{"formula": "LaTiN₂", "sg": "P4/mmm", "xc": "HSEsol+SOC", "density of states within about 0.2 eV of the Fermi level [states/eV per atom]": 0.207, "mean Fermi velocity [10⁵ m/s]": 4.916}
{"formula": "CaZrP", "sg": "P4/nmm", "xc": "r2SCAN", "density of states within about 0.2 eV of the Fermi level [states/eV per atom]": 0.269, "Drude plasma energy (mean over directions) [eV]": 3.019, "Drude plasma energy (in the basal plane) [eV]": 3.663, "Drude plasma energy (along c) [eV]": 0.713, "resistivity times mean free path, ρλ (mean over directions) [10⁻¹⁶ Ω m²]": 30.48, "resistivity times mean free path, ρλ (in the basal plane) [10⁻¹⁶ Ω m²]": 20.75}
{"formula": "W₂PtIr", "sg": "Amm2", "case": "on the lattice of W2PtAg", "xc": "PBEsol", "density of states within about 0.2 eV of the Fermi level [states/eV per atom]": 0.781}
{"formula": "NbMoPd", "sg": "P4/nmm", "xc": "LDA", "density of states within about 0.2 eV of the Fermi level [states/eV per atom]": 0.693}
{"formula": "Hf₃Te₂", "sg": "I4/mmm", "xc": "vdW-DF-C09", "density of states within about 0.2 eV of the Fermi level [states/eV per atom]": 0.549}
{"formula": "Mn₂CoIn", "sg": "F4̄3m", "xc": "r2SCAN", "remark": "not the ground state", "density of states within about 0.2 eV of the Fermi level [states/eV per atom]": 0.792, "mean Fermi velocity [10⁵ m/s]": 3.140, "spin polarisation near the Fermi level [%]": -50.63, "largest spin moment on one atom [μB]": 3.809}
{"formula": "Zr₃ZnGa₃Ge₂", "sg": "P6̄2m", "xc": "OFR2", "density of states within about 0.2 eV of the Fermi level [states/eV per atom]": 0.560}
{"formula": "V₃Au₅", "sg": "Amm2", "xc": "HSE06", "density of states within about 0.2 eV of the Fermi level [states/eV per atom]": 0.343, "spin polarisation near the Fermi level [%]": 11.22, "largest spin moment on one atom [μB]": 2.824}
{"formula": "Hf2Ti3N4", "sg": "P-3m1", "xc": "OFR2", "density of states within about 0.2 eV of the Fermi level [states/eV per atom]": 0.453}
{"formula": "Mg2AlSi", "sg": "Amm2", "xc": "r2SCAN+D3(BJ)", "density of states within about 0.2 eV of the Fermi level [states/eV per atom]": 0.215, "mean Fermi velocity [10⁵ m/s]": 8.625, "Drude plasma energy (mean over directions) [eV]": 4.879, "resistivity times mean free path, ρλ (mean over directions) [10⁻¹⁶ Ω m²]": 20.14}
{"formula": "TaWAs₂", "sg": "Imm2", "case": "on the lattice of TaNbAs2", "xc": "optPBE-vdW", "density of states within about 0.2 eV of the Fermi level [states/eV per atom]": 0.415, "mean Fermi velocity [10⁵ m/s]": 4.336}
{"formula": "Au3Cu2Sn", "sg": "R32", "xc": "r2SCAN", "density of states within about 0.2 eV of the Fermi level [states/eV per atom]": 0.359, "Drude plasma energy (mean over directions) [eV]": 5.704, "Drude plasma energy (in the basal plane) [eV]": 5.421, "Drude plasma energy (along c) [eV]": 6.233, "resistivity times mean free path, ρλ (mean over directions) [10⁻¹⁶ Ω m²]": 13.13, "resistivity times mean free path, ρλ (in the basal plane) [10⁻¹⁶ Ω m²]": 14.66}
{"formula": "Pd₅In", "sg": "P6̄m2", "xc": "optPBE-vdW", "density of states within about 0.2 eV of the Fermi level [states/eV per atom]": 1.594}
{"formula": "MgCuZn₂Se₄", "sg": "I4̄2m", "xc": "r2SCAN+SOC", "remark": "doubtful: the average over energy may be far from the value at the Fermi level itself, and can even change the other way", "density of states within about 0.2 eV of the Fermi level [states/eV per atom]": 0.651}
{"formula": "Ir2Si", "sg": "P-62m", "case": "on the lattice of Pt2Si", "xc": "r2SCAN", "density of states within about 0.2 eV of the Fermi level [states/eV per atom]": 1.081}
{"formula": "RuAl₅", "sg": "P6̄2m", "xc": "LDA (VWN)", "density of states within about 0.2 eV of the Fermi level [states/eV per atom]": 0.388}